r2SCAN with half a core hole gives an O atom (neighbours Ga at 1.90 Å (which has 5 O), Zn at 1.98 Å (4 O), Zn at 2.05 Å (4 O), In at 2.19 Å (5 O)) in amorphous InGaZnO<sub>4</sub> generated with a cooling rate of 270 K/ps (no defects, quench #1, broadening = 1 eV, energy calibrated to expt. ZnO peak) (remark: not checked against measurements; a learned potential made the glass) a peak absorption cross section at the oxygen K edge (1st peak out of 3) of 1.06 Mb, an absolute height of the 2nd of 3 peaks in the oxygen K-edge absorption spectrum of 1.17 Mb and an O K-edge XAS peak height (absolute cross section, 3rd of 3 peaks) of 1.08 Mb.